{"formula": "the reaction CHCHCCHO* → CHCHCCO* + H* on Ru(10-15)", "xc": "harmonic transition-state theory on r2SCAN+rVV10//rev-vdW-DF2", "remark": "the same calculation in rev-vdW-DF2 missed its lab check on barriers", "lg(k_fwd/s⁻¹) at 200 °C": 7.2, "lg(k_fwd/s⁻¹) at 300 °C": 8.3, "lg(k_fwd/s⁻¹) at 400 °C": 9.1, "common logarithm of the rate constant of the back reaction in s⁻¹ per site, at 300 °C and unit coverages": 5.8}
{"formula": "(CH3)2NNH2* decomposition to N(CH3)2* and NH2* over the N-terminated (10-11) facet of epsilon-TaN", "xc": "harmonic transition-state theory on rev-vdW-DF2", "remark": "this method missed its lab check on barriers", "lg(k_fwd/s⁻¹) at 200 °C": 10.6, "lg(k_fwd/s⁻¹) at 300 °C": 11.2, "lg(k_fwd/s⁻¹) at 400 °C": 11.5, "common logarithm of the rate constant of the back reaction in s⁻¹ per site, at 300 °C and unit coverages": -18.6, "log10 of the reaction probability per incident gas molecule at 300 °C": 0.0}
{"formula": "cyclo[C(CHCH)CHCHCHCHCH]_ad + O_ad → cyclo[C(CCH)CHCHCHCHCH]_ad + OH_ad on the (110) surface of Mo", "xc": "harmonic transition-state theory on optB88-vdW//rev-vdW-DF2", "remark": "the same calculation in rev-vdW-DF2 missed its lab check on barriers", "base-10 logarithm of the per-site forward rate constant in s⁻¹ at 200 °C and unit coverages": -6.2, "base-10 logarithm of the per-site forward rate constant in s⁻¹ at 300 °C and unit coverages": -2.8, "base-10 logarithm of the per-site forward rate constant in s⁻¹ at 400 °C and unit coverages": -0.3, "common logarithm of the rate constant of the back reaction in s⁻¹ per site, at 300 °C and unit coverages": 1.7}
{"formula": "reaction cyclo[CH(SiCl3)CHCHCHCH]* → cyclo[CH(SiCl2)CHCHCHCH]* + Cl* on Si-terminated TiSi(210) (axes b < c < a)", "xc": "harmonic transition-state theory on r2SCAN+rVV10//rev-vdW-DF2", "remark": "the same calculation in rev-vdW-DF2 missed its lab check on barriers", "lg(k_fwd/s⁻¹) at 200 °C": 3.4, "lg(k_fwd/s⁻¹) at 300 °C": 4.8, "lg(k_fwd/s⁻¹) at 400 °C": 5.7, "common logarithm of the rate constant of the back reaction in s⁻¹ per site, at 300 °C and unit coverages": -8.3, "log10 of the reaction probability per incident gas molecule at 300 °C": -4.1}
{"formula": "loss of one H atom from adsorbed AlH(CH3)2Cl to the surface, forming Al(CH3)2Cl* and H*, on Al-terminated Al3Ti(110)", "xc": "harmonic transition-state theory on rev-vdW-DF2", "remark": "this method missed its lab check on barriers; no saddle was found on the path", "lg(k_fwd/s⁻¹) at 200 °C": 12.0, "lg(k_fwd/s⁻¹) at 300 °C": 12.4, "lg(k_fwd/s⁻¹) at 400 °C": 12.7}
{"formula": "the reaction SiF3CH3* → SiF2CH3* + F* on Si-terminated NbSi2(10-12)", "xc": "harmonic transition-state theory on r2SCAN+rVV10//rev-vdW-DF2", "remark": "the same calculation in rev-vdW-DF2 missed its lab check on barriers", "lg(k_fwd/s⁻¹) at 200 °C": 3.0, "lg(k_fwd/s⁻¹) at 300 °C": 4.5, "lg(k_fwd/s⁻¹) at 400 °C": 5.6, "common logarithm of the rate constant of the back reaction in s⁻¹ per site, at 300 °C and unit coverages": 3.8, "log10 of the reaction probability per incident gas molecule at 300 °C": -8.3}
{"formula": "CHCHCHCHC* dissociation into CHCHCHC* and CH* on the N/Ti-terminated TiN(100) surface", "xc": "harmonic transition-state theory on rev-vdW-DF2", "remark": "this method missed its lab check on barriers", "lg(k_fwd/s⁻¹) at 200 °C": 1.3, "lg(k_fwd/s⁻¹) at 300 °C": 3.3, "lg(k_fwd/s⁻¹) at 400 °C": 4.6, "common logarithm of the rate constant of the back reaction in s⁻¹ per site, at 300 °C and unit coverages": 10.3}
{"formula": "CHOH(a) → HCO(a) + H(a) on the (110) face of CsCl-prototype RuSi terminated by both Ru and Si", "xc": "harmonic transition-state theory on rev-vdW-DF2", "remark": "this method missed its lab check on barriers", "lg(k_fwd/s⁻¹) at 200 °C": 8.9, "lg(k_fwd/s⁻¹) at 300 °C": 9.6, "lg(k_fwd/s⁻¹) at 400 °C": 10.1, "common logarithm of the rate constant of the back reaction in s⁻¹ per site, at 300 °C and unit coverages": 7.0}
{"formula": "the reaction AlH2(N(CH3)2)* → AlH2* + N(CH3)2* on Al/Co-terminated CoAl(110)", "xc": "harmonic transition-state theory on optB88-vdW//rev-vdW-DF2", "remark": "the same calculation in rev-vdW-DF2 missed its lab check on barriers", "lg(k_fwd/s⁻¹) at 200 °C": 0.8, "lg(k_fwd/s⁻¹) at 300 °C": 2.6, "lg(k_fwd/s⁻¹) at 400 °C": 3.8, "common logarithm of the rate constant of the back reaction in s⁻¹ per site, at 300 °C and unit coverages": 10.0, "log10 of the reaction probability per incident gas molecule at 300 °C": 0.0}
{"formula": "the reaction acac* + H2O* → Hacac* + OH* on Ni(111)", "case": "Hacac: acetylacetone (enol), acac: acetylacetonate", "xc": "harmonic transition-state theory on optB88-vdW//rev-vdW-DF2", "remark": "the same calculation in rev-vdW-DF2 missed its lab check on barriers", "base-10 logarithm of the per-site forward rate constant in s⁻¹ at 200 °C and unit coverages": 10.7, "base-10 logarithm of the per-site forward rate constant in s⁻¹ at 300 °C and unit coverages": 10.8, "base-10 logarithm of the per-site forward rate constant in s⁻¹ at 400 °C and unit coverages": 10.9, "common logarithm of the rate constant of the back reaction in s⁻¹ per site, at 300 °C and unit coverages": 12.1}
{"formula": "COOH(ads) → CO2(ads) + H(ads) on Si-terminated tetragonal MoSi2(112)", "xc": "harmonic transition-state theory on RPBE//rev-vdW-DF2", "lg(k_fwd/s⁻¹) at 200 °C": 12.6, "lg(k_fwd/s⁻¹) at 300 °C": 12.7, "lg(k_fwd/s⁻¹) at 400 °C": 12.7, "common logarithm of the rate constant of the back reaction in s⁻¹ per site, at 300 °C and unit coverages": 4.7}
{"formula": "the reaction RhCp(CO)2* → RhCp(CO)* + CO* on Rh(111) precovered with 1.3 (Cp) per nm²", "case": "1.57 nm² cell", "xc": "harmonic transition-state theory on rev-vdW-DF2", "remark": "this method missed its lab check on clean surfaces' barriers; it may split as it lands; may be too fast, as any rise to the separated fragments isn't counted", "lg(k_fwd/s⁻¹) at 200 °C": 11.7, "lg(k_fwd/s⁻¹) at 300 °C": 11.9, "lg(k_fwd/s⁻¹) at 400 °C": 12.0}
{"formula": "loss of one I atom from adsorbed SiClI3 to the surface, forming SiClI2* and I*, on Si-terminated Mo3Si(110)", "xc": "harmonic transition-state theory on RPBE//rev-vdW-DF2", "remark": "the barrier may be too low, as DFT didn't follow the whole path", "lg(k_fwd/s⁻¹) at 200 °C": 10.5, "lg(k_fwd/s⁻¹) at 300 °C": 10.9, "lg(k_fwd/s⁻¹) at 400 °C": 11.1, "common logarithm of the rate constant of the back reaction in s⁻¹ per site, at 300 °C and unit coverages": 4.6, "log10 of the reaction probability per incident gas molecule at 300 °C": -0.2}
{"formula": "dissociation of adsorbed CHNH into adsorbed HCN and H on Cu(111)", "xc": "harmonic transition-state theory on optB88-vdW//rev-vdW-DF2", "remark": "the same calculation in rev-vdW-DF2 missed its lab check on barriers", "lg(k_fwd/s⁻¹) at 200 °C": 1.4, "lg(k_fwd/s⁻¹) at 300 °C": 3.6, "lg(k_fwd/s⁻¹) at 400 °C": 5.2, "common logarithm of the rate constant of the back reaction in s⁻¹ per site, at 300 °C and unit coverages": 3.5}
{"formula": "reaction Al(C2H5)2(Cp)* → Al(C2H5)(Cp)* + C2H5* on Al/Sc-terminated Al3Sc(111)", "xc": "harmonic transition-state theory on r2SCAN+rVV10//rev-vdW-DF2", "remark": "the same calculation in rev-vdW-DF2 missed its lab check on barriers", "lg(k_fwd/s⁻¹) at 200 °C": 7.5, "lg(k_fwd/s⁻¹) at 300 °C": 8.5, "lg(k_fwd/s⁻¹) at 400 °C": 9.2, "common logarithm of the rate constant of the back reaction in s⁻¹ per site, at 300 °C and unit coverages": 7.1, "log10 of the reaction probability per incident gas molecule at 300 °C": 0.0}
{"formula": "the reaction CH2CHCH* → CHCHCH* + H* on Si-terminated TaSi2(10-12)", "xc": "harmonic transition-state theory on RPBE//rev-vdW-DF2", "lg(k_fwd/s⁻¹) at 200 °C": 6.1, "lg(k_fwd/s⁻¹) at 300 °C": 7.3, "lg(k_fwd/s⁻¹) at 400 °C": 8.1, "common logarithm of the rate constant of the back reaction in s⁻¹ per site, at 300 °C and unit coverages": 3.9}
{"formula": "elementary step SiFN(CH3)2* → SiN(CH3)2* + F* at the Co/Si-terminated (100) surface of CoSi", "xc": "harmonic transition-state theory on RPBE//rev-vdW-DF2", "lg(k_fwd/s⁻¹) at 200 °C": 4.9, "lg(k_fwd/s⁻¹) at 300 °C": 6.3, "lg(k_fwd/s⁻¹) at 400 °C": 7.3, "common logarithm of the rate constant of the back reaction in s⁻¹ per site, at 300 °C and unit coverages": 10.7}
{"formula": "the reaction Al(C2H5)Cl2* → AlCl2* + C2H5* on Al/Ir-terminated IrAl(110)", "xc": "harmonic transition-state theory on r2SCAN+rVV10//rev-vdW-DF2", "remark": "the same calculation in rev-vdW-DF2 missed its lab check on barriers; an earlier saddle may be higher", "lg(k_fwd/s⁻¹) at 200 °C": 10.8, "lg(k_fwd/s⁻¹) at 300 °C": 11.0, "lg(k_fwd/s⁻¹) at 400 °C": 11.2, "common logarithm of the rate constant of the back reaction in s⁻¹ per site, at 300 °C and unit coverages": 8.2, "log10 of the reaction probability per incident gas molecule at 300 °C": 0.0}
{"formula": "surface reaction AlBr2I* → AlBrI* + Br* on the Al-terminated γ-TiAl(110) surface", "xc": "harmonic transition-state theory on r2SCAN+rVV10//rev-vdW-DF2", "remark": "the same calculation in rev-vdW-DF2 missed its lab check on barriers; the slab's lower magnetic state isn't used", "lg(k_fwd/s⁻¹) at 200 °C": 11.5, "lg(k_fwd/s⁻¹) at 300 °C": 11.7, "lg(k_fwd/s⁻¹) at 400 °C": 11.8, "common logarithm of the rate constant of the back reaction in s⁻¹ per site, at 300 °C and unit coverages": 11.7, "log10 of the reaction probability per incident gas molecule at 300 °C": 0.0}
{"formula": "the reaction H2* → 2 H* on Ir(111) precovered with 23.3 B per nm²", "case": "1.03 nm² cell", "xc": "harmonic transition-state theory on RPBE//rev-vdW-DF2", "remark": "the search may have missed a lower arrangement of the layer", "lg(k_fwd/s⁻¹) at 200 °C": 6.8, "lg(k_fwd/s⁻¹) at 300 °C": 7.4, "lg(k_fwd/s⁻¹) at 400 °C": 7.8, "common logarithm of the rate constant of the back reaction in s⁻¹ per site, at 300 °C and unit coverages": 0.1, "log10 of the reaction probability per incident gas molecule at 300 °C": -5.0}
{"formula": "RuCl2(a) + H(a) → RuCl(a) + HCl(a) on RuAl(100) (Al-terminated)", "xc": "harmonic transition-state theory on RPBE//rev-vdW-DF2", "remark": "only an estimate, as no saddle converged", "base-10 logarithm of the per-site forward rate constant in s⁻¹ at 200 °C and unit coverages": -1.1, "base-10 logarithm of the per-site forward rate constant in s⁻¹ at 300 °C and unit coverages": 1.6, "base-10 logarithm of the per-site forward rate constant in s⁻¹ at 400 °C and unit coverages": 3.5, "common logarithm of the rate constant of the back reaction in s⁻¹ per site, at 300 °C and unit coverages": 9.3}
{"formula": "Al–I scission in adsorbed [MeC(NMe)2]AlI yielding surface-bound [MeC(NMe)2]Al and I fragments on Al/Rh-terminated RhAl(110)", "case": "Me-amd: N,N'-dimethylacetamidinate", "xc": "harmonic transition-state theory on optB88-vdW//rev-vdW-DF2", "remark": "the same calculation in rev-vdW-DF2 missed its lab check on barriers; a pose with a barely broken bond is lower", "lg(k_fwd/s⁻¹) at 200 °C": 12.1, "lg(k_fwd/s⁻¹) at 300 °C": 12.2, "lg(k_fwd/s⁻¹) at 400 °C": 12.2}
{"formula": "the reaction (CH3)3CNH2* → (CH3)3CNH* + H* on Al-terminated Al3Ta(110)", "xc": "harmonic transition-state theory on optB88-vdW//rev-vdW-DF2", "remark": "the same calculation in rev-vdW-DF2 missed its lab check on barriers", "lg(k_fwd/s⁻¹) at 200 °C": 2.6, "lg(k_fwd/s⁻¹) at 300 °C": 4.5, "lg(k_fwd/s⁻¹) at 400 °C": 5.8, "common logarithm of the rate constant of the back reaction in s⁻¹ per site, at 300 °C and unit coverages": 1.8, "log10 of the reaction probability per incident gas molecule at 300 °C": -2.6}
{"formula": "elementary step SiH3SiH2SiH2* + * → SiH3SiH2* + SiH2* on Si-terminated TiSi2(111) in the C54 phase", "xc": "harmonic transition-state theory on rev-vdW-DF2", "remark": "this method missed its lab check on barriers", "lg(k_fwd/s⁻¹) at 200 °C": 8.2, "lg(k_fwd/s⁻¹) at 300 °C": 9.1, "lg(k_fwd/s⁻¹) at 400 °C": 9.7, "common logarithm of the rate constant of the back reaction in s⁻¹ per site, at 300 °C and unit coverages": 7.8}
{"formula": "loss of one I atom from adsorbed SiF3I to the surface, forming SiF3* and I*, on Si-terminated NiSi2(111)", "xc": "harmonic transition-state theory on r2SCAN+rVV10//rev-vdW-DF2", "remark": "the same calculation in rev-vdW-DF2 missed its lab check on barriers", "lg(k_fwd/s⁻¹) at 200 °C": 7.9, "lg(k_fwd/s⁻¹) at 300 °C": 8.6, "lg(k_fwd/s⁻¹) at 400 °C": 9.2, "common logarithm of the rate constant of the back reaction in s⁻¹ per site, at 300 °C and unit coverages": -1.5, "log10 of the reaction probability per incident gas molecule at 300 °C": -4.7}
{"formula": "reaction Co(Cp)* → Co* + (Cp)* on Si-terminated CoSi2(111) precovered with 16.1 Si per nm²", "case": "slab area 1.12 × 10⁻¹⁴ cm² per cell", "xc": "harmonic transition-state theory on RPBE//rev-vdW-DF2", "lg(k_fwd/s⁻¹) at 200 °C": -5.8, "lg(k_fwd/s⁻¹) at 300 °C": -2.6, "lg(k_fwd/s⁻¹) at 400 °C": -0.3, "common logarithm of the rate constant of the back reaction in s⁻¹ per site, at 300 °C and unit coverages": 9.3}
{"formula": "the reaction SiH3SiH2SiH2* → SiH3SiH2* + SiH2* on Si-terminated MnP-type RhSi(011) (axes b < a < c)", "xc": "harmonic transition-state theory on RPBE//rev-vdW-DF2", "remark": "the saddle has no imaginary mode on a rigid slab", "lg(k_fwd/s⁻¹) at 200 °C": 7.5, "lg(k_fwd/s⁻¹) at 300 °C": 8.6, "lg(k_fwd/s⁻¹) at 400 °C": 9.3}
{"formula": "WOI(ads) → WO(ads) + I(ads) on Si-terminated tetragonal WSi2(112)", "xc": "harmonic transition-state theory on optB88-vdW//rev-vdW-DF2", "remark": "the same calculation in rev-vdW-DF2 missed its lab check on barriers; the surface itself rearranges", "lg(k_fwd/s⁻¹) at 200 °C": 6.1, "lg(k_fwd/s⁻¹) at 300 °C": 7.2, "lg(k_fwd/s⁻¹) at 400 °C": 8.0, "common logarithm of the rate constant of the back reaction in s⁻¹ per site, at 300 °C and unit coverages": 8.1}
{"formula": "the reaction CH3C(CH3)N* → CH3C(CH2)N* + H* on Al-terminated θ-CuAl2(001)", "xc": "harmonic transition-state theory on rev-vdW-DF2", "remark": "this method missed its lab check on barriers", "lg(k_fwd/s⁻¹) at 200 °C": 4.6, "lg(k_fwd/s⁻¹) at 300 °C": 6.2, "lg(k_fwd/s⁻¹) at 400 °C": 7.3, "common logarithm of the rate constant of the back reaction in s⁻¹ per site, at 300 °C and unit coverages": 6.6}
{"formula": "the reaction CoO(Cp)* → Co(Cp)* + O* on Co(0001)", "xc": "harmonic transition-state theory on optB88-vdW//rev-vdW-DF2", "remark": "the same calculation in rev-vdW-DF2 missed its lab check on barriers; the barrier may be too low, as DFT didn't follow the whole path; the barrier may be far too high, as the path may not begin at the reactant's lowest pose", "lg(k_fwd/s⁻¹) at 200 °C": 4.5, "lg(k_fwd/s⁻¹) at 300 °C": 5.9, "lg(k_fwd/s⁻¹) at 400 °C": 6.8, "common logarithm of the rate constant of the back reaction in s⁻¹ per site, at 300 °C and unit coverages": 5.4}
{"formula": "the reaction CNH* → CN* + H* on Al/Ni-terminated NiAl(110) precovered with 6.4 CN per nm²", "case": "0.94 nm² cell", "xc": "harmonic transition-state theory on optB88-vdW//rev-vdW-DF2", "remark": "the same calculation in rev-vdW-DF2 missed its lab check on clean surfaces' barriers; the layer rearranges into a higher form than its reference, and a lower one may exist", "lg(k_fwd/s⁻¹) at 200 °C": -2.4, "lg(k_fwd/s⁻¹) at 300 °C": 0.2, "lg(k_fwd/s⁻¹) at 400 °C": 2.1, "common logarithm of the rate constant of the back reaction in s⁻¹ per site, at 300 °C and unit coverages": 2.4}